{"compound": "clean (110) surface of tungsten", "system": "reaction Hf(NMe2)4 → C8H23HfN4* + H* (by C-H scission; Hf(NMe2)4 = tetrakis(dimethylamido)hafnium) at a full inhibitor layer of methoxytrimethylsilane (bound by SiMe3(OMe) → SiC4H11O* + ½ H2; 2.7 per nm²), less one molecule per cell,, simulation cell cross-section 1.48 nm²", "method": "r²SCAN+rVV10", "reacting C–H bond distance at the saddle point [Å]": 1.37, "reacting H–W bond distance at the saddle point [Å]": 1.89, "reacting C–W bond distance at the saddle point [Å]": 2.50}
{"compound": "clean (0001) surface of ruthenium", "system": "reaction Hf(NMe2)4 → C8H23HfN4* + H* (by C-H scission; Hf(NMe2)4 = tetrakis(dimethylamido)hafnium) at a full inhibitor layer of bis(dimethylamino)dimethylsilane (bound by SiMe2(NMe2)2 → SiC6H17N2* + ½ H2; 1.9 per nm²), simulation cell cross-section 1.57 nm²", "method": "r²SCAN+rVV10", "remark": "the inhibitors move aside, over an unknown barrier", "reacting C–H bond distance at the saddle point [Å]": 1.65, "reacting H–Ru bond distance at the saddle point [Å]": 2.11, "reacting C–Ru bond distance at the saddle point [Å]": 2.49}
{"compound": "clean (110) surface of molybdenum", "system": "reaction Hf(NMe2)4 → C8H23HfN4* + H* (by C-H scission; Hf(NMe2)4 = tetrakis(dimethylamido)hafnium) at a full inhibitor layer of trimethoxy(propyl)silane (bound by Si(nPr)(OMe)3 → SiC5H13O2* + CH2O* + ½ H2; 2.0 per nm²), simulation cell cross-section 1.54 nm²", "method": "r²SCAN+rVV10", "remark": "the inhibitors move aside, over an unknown barrier", "reacting C–H bond distance at the saddle point [Å]": 1.60, "reacting H–Mo bond distance at the saddle point [Å]": 1.84, "reacting C–Mo bond distance at the saddle point [Å]": 2.31}
{"compound": "clean (111) surface of copper", "system": "reaction HfCp(NMe2)3 → C11H22HfN3* + H* (by C-H scission; HfCp(NMe2)3 = (cyclopentadienyl)tris(dimethylamido)hafnium) at a full inhibitor layer of diethyl sulfide (bound by Et2S → C4H9S* + ½ H2; 2.7 per nm²), simulation cell cross-section 1.48 nm²", "method": "r²SCAN+rVV10", "remark": "an unconfirmed saddle", "reacting C–H bond distance at the saddle point [Å]": 2.03, "reacting H–Cu bond distance at the saddle point [Å]": 1.98, "reacting C–Cu bond distance at the saddle point [Å]": 3.07}